First-principles data

When 2H-silicon carbide (initially wurtzite) is calculated with WC, the ΔE<sub>f</sub> is -0.26 eV per atom. Experiment gives SiC (cubic, beta, F-43m) a formation enthalpy of -65.3 kJ/mol (298.15 K).